Simulation summary

Q: What does DFT-r2SCAN give for SnCoLa5 (space group P4/mmm) (biaxially strained by -1.2% in the (001) plane)?
A: The a-axis length is 4.942 Å, the lattice constant c is 8.373 Å, the ρ_calc is 7.081 g/cm^3, the average nearest-neighbor distance ⟨dNN⟩ is 3.110 Å, the shortest Co nearest-neighbour distance is 2.956 Å and the first-shell Co bond distance (max.) is 2.956 Å.

Q: What does DFT-PBEsol give for Cu3Ag2Co2 (space group R3m)?
A: The a-axis length is 2.625 Å, the lattice constant c is 44.89 Å, the ρ_calc is 9.745 g/cm^3, the average nearest-neighbor distance ⟨dNN⟩ is 2.549 Å, the shortest Co nearest-neighbour distance is 2.487 Å and the first-shell Co bond distance (max.) is 2.715 Å.

Q: What does DFT-r2SCAN give for Ti2ZrMoO8 (space group P422) (under 4.5 GPa pressure)?
A: The a-axis length is 4.971 Å, the lattice constant c is 4.858 Å, the ρ_calc is 5.684 g/cm^3, the average nearest-neighbor distance ⟨dNN⟩ is 1.930 Å, the shortest O nearest-neighbour distance is 1.886 Å and the first-shell O bond distance (max.) is 1.886 Å.

Experimentally, Cs2NaSmCl6 (Fm-3m) has a = 10.834 Å (cubic elpasolite, 300 K).
Q: What does DFT-PBEsol give for Cs2NaSmCl6 (space group Fm-3m)?
A: The a-axis length is 10.75 Å, the ρ_calc is 3.488 g/cm^3 and the average nearest-neighbor distance ⟨dNN⟩ is 2.892 Å.